compound; space group; functional; remark; formation enthalpy [eV/atom]
InGa2Al3Sb6; P3m1; DFT (LDA); -; -0.15
K3HF2; P-3m1; RPA@r2SCAN; -; -2.04
ZrRuGa; Imma; DFT-r2SCAN; -; -0.58
Ga4Al2As5Sb; P3m1; r2SCAN+rVV10; doubtful: it includes the strain energy of another functional's geometry; -0.39
BeMgZn2Te4; P-42m; MACE-MPA-0 (machine-learned potential); -; -0.54
ZnAl2SeTe3; P1; r2SCAN+SOC; -; -0.66
Li2MgIn; Fm-3m; DFT (LDA); -; -0.29
Ag2Al2STe2Se; C2; DFT-HSE06; -; -0.64
YAu3B2; P6/mmm; AM05; doubtful: it includes the strain energy of another functional's geometry; 0.10
B3P2Sb; P3m1; r2SCAN+SOC; -; -0.06
LiAgPtSn; F-43m; DFT (LDA); -; -0.45
TiVMoSnS8; P2/m; DFT (LDA); doubtful: it includes the strain energy of another functional's geometry; -0.82